[optB86b-vdW] 5-layer stack of WS2 in AbA CaC AbA BcB CaC stacking, sites lettered from the bottom, anions in capitals (remark: not checked against measurements): interlayer distance between the facing atomic planes of layers 1 and 2 from the bottom = 3.068 Å, interlayer distance between the facing atomic planes of layers 2 and 3 from the bottom = 3.066 Å, interlayer distance between the facing atomic planes of layers 3 and 4 from the bottom = 3.065 Å, interlayer distance between the facing atomic planes of layers 4 and 5 from the bottom = 3.067 Å
[optB86b-vdW] AbA-CaC-AbA polytype of 3-layer MoS2, sites lettered from the bottom, anions in capitals (remark: not checked against measurements): interlayer distance between the facing atomic planes of layers 1 and 2 from the bottom = 3.040 Å, interlayer distance between the facing atomic planes of layers 2 and 3 from the bottom = 3.040 Å
[r2SCAN+rVV10] 5-layer stack of BN in Ab Ca Bc Cb Bc stacking, sites lettered from the bottom, anions in capitals: interlayer distance between the facing atomic planes of layers 1 and 2 from the bottom = 3.277 Å, interlayer distance between the facing atomic planes of layers 2 and 3 from the bottom = 3.261 Å, interlayer distance between the facing atomic planes of layers 3 and 4 from the bottom = 3.269 Å, interlayer distance between the facing atomic planes of layers 4 and 5 from the bottom = 3.285 Å
[optB86b-vdW] 5-layer stack of WSe2 in AbA CaC BcB CaC AbA stacking, sites lettered from the bottom, anions in capitals (remark: not checked against measurements): interlayer distance between the facing atomic planes of layers 1 and 2 from the bottom = 3.197 Å, interlayer distance between the facing atomic planes of layers 2 and 3 from the bottom = 3.198 Å, interlayer distance between the facing atomic planes of layers 3 and 4 from the bottom = 3.198 Å, interlayer distance between the facing atomic planes of layers 4 and 5 from the bottom = 3.197 Å